Computed values

We ran hybrid DFT (HSE06) on Fe incorporated on the Ti sublattice in Cu3Au-type Pt3Ti (1 in 8) and found that its spin polarization near the Fermi level is -23.03 %, its net μ_spin per cell is 4.982 μB and its largest atomic spin magnetic moment is 3.907 μB. We ran DFT (r2SCAN) on Cr substituting for Sn in a sheet of WSnS4 (1 in 6) and found that its spin polarization near the Fermi level is 5.77 %, its net μ_spin per cell is 0.979 μB and its largest atomic spin magnetic moment is 2.347 μB.